Computed values

Compound, experiment, Method, Remark, Result
rhombohedral RbSmO2(10-14) with a B2 ThTe(110) overlayer, -, r²SCAN+rVV10 with HSE06 band edges, this method failed a lab check: a barrier's change between two metals on one substrate; 4f levels left out, electron barrier 0.298 eV; hole barrier 4.59 eV
Bi(0001) on HfO2(001) (tetragonal zirconia structure), -, r²SCAN+rVV10 with HSE06 band edges, -, electron barrier 1.88 eV
tetragonal Ga2AsP(100) [zincblende (110)] with a tetragonal Pt3Ge(112) overlayer, -, r²SCAN+rVV10 with HSE06 band edges, this method failed a lab check: a barrier's change between two metals on one substrate, electron barrier 1.35 eV; hole barrier 0.405 eV
P4/mbm Nb3Si2(100) on Pmn21 Cu2CdSiSe4(110), -, r²SCAN+rVV10 with HSE06 band edges, this method failed a lab check: a barrier's change between two metals on one substrate, electron barrier 0.492 eV; hole barrier 1.08 eV
scheelite-type CaWO4(001) with a tetragonal FePt(001) overlayer, -, r²SCAN+rVV10 with HSE06 band edges, this method failed a lab check: a barrier's change between two metals on one substrate, electron barrier 1.16 eV; hole barrier 4.42 eV
orthorhombic V2MoO8(010) with a hexagonal TaB2(0001) overlayer, -, r²SCAN+rVV10 with HSE06 band edges, this method failed a lab check: a barrier's change between two metals on one substrate, electron barrier -0.0707 eV; hole barrier 2.02 eV
Au(111) bonded to TiO2(101) (anatase type), Au on TiO2: Schottky barrier for electrons = 1.1 eV (approximate), r²SCAN+rVV10 with HSE06 band edges, -, electron barrier 0.369 eV
Pb(111) on MgF2(101) (rutile structure), -, r²SCAN+rVV10 with HSE06 band edges, -, electron barrier 2.56 eV
tetragonal AgIn5Se8(001) with a rhombohedral Ni3S2(10-11) overlayer, -, r²SCAN+rVV10 with HSE06 band edges, this method failed a lab check: a barrier's change between two metals on one substrate, electron barrier -0.141 eV; hole barrier 1.32 eV
monolayer SnO/TiS2 interface, -, r²SCAN+rVV10 with HSE06 band edges, "this method failed a lab check: a barrier's change between two contacts, against spectra", electron barrier 3.22 eV; hole barrier 0.768 eV
wurtzite-stannite Cu2MgSiS4(010) with a fcc Cu(100) overlayer, -, r²SCAN+rVV10 with HSE06 band edges, this method failed a lab check: a barrier's change between two metals on one substrate, electron barrier 1.58 eV; hole barrier 1.52 eV
monolayer MoSSe (Se side down)/Ti(0001) interface, -, r²SCAN+rVV10 with HSE06 band edges, "this method failed a lab check: a barrier's change between two contacts, against spectra", electron barrier 0.890 eV; hole barrier 1.06 eV
orthorhombic CaSnO3(010) with a rhombohedral Sb(01-15) overlayer, -, r²SCAN+rVV10 with HSE06 band edges, this method failed a lab check: a barrier's change between two metals on one substrate, electron barrier 1.16 eV; hole barrier 3.05 eV
cubic BaS(100) with a tetragonal Mo5Si3(110) overlayer, -, r²SCAN+rVV10 with HSE06 band edges, this method failed a lab check: a barrier's change between two metals on one substrate, electron barrier 0.259 eV; hole barrier 2.81 eV
trigonal SrSb2O6(11-20) with a hexagonal Nb2AlC(0001) overlayer, -, r²SCAN+rVV10 with HSE06 band edges, this method failed a lab check: a barrier's change between two metals on one substrate, electron barrier 0.857 eV; hole barrier 4.00 eV
orthorhombic LaAsTe(101) with a hexagonal Yb3Si5(10-10) overlayer, -, r²SCAN+rVV10 with HSE06 band edges, this method failed a lab check: a barrier's change between two metals on one substrate, electron barrier 0.118 eV; hole barrier 0.337 eV